transition-state theory with Eckart tunneling on PW6B95-D3(BJ)//ωB97X-D3(BJ) run on protonolysis reaction Ti(CH3O)2F2(g) + CH3OH(g) → Ti(CH3O)3F(g) + HF(g) (remark: the same calculation in ωB97M-V missed its lab check on rates) finished: log10 rate constant (cm3 molecule-1 s-1, 100 °C, high-P limit) = -18.6, log10 rate constant (cm3 molecule-1 s-1, 200 °C, high-P limit) = -17.8, log10 rate constant (cm3 molecule-1 s-1, 300 °C, high-P limit) = -17.3, log10 rate constant (cm3 molecule-1 s-1, 400 °C, high-P limit) = -16.9
transition-state theory with Eckart tunneling on r²SCAN-D4//ωB97X-D3(BJ) run on protonolysis reaction Al(CH3)2Cl + CH3C(O)OH → Al(CH3C(O)O)(CH3)2 + HCl in the gas phase (remark: the same calculation in ωB97M-V missed its lab check on rates; overstated, as the saddle lies below the reactants) finished: log10 rate constant (cm3 molecule-1 s-1, 100 °C, high-P limit) = -11.7, log10 rate constant (cm3 molecule-1 s-1, 200 °C, high-P limit) = -12.3, log10 rate constant (cm3 molecule-1 s-1, 300 °C, high-P limit) = -12.6, log10 rate constant (cm3 molecule-1 s-1, 400 °C, high-P limit) = -12.8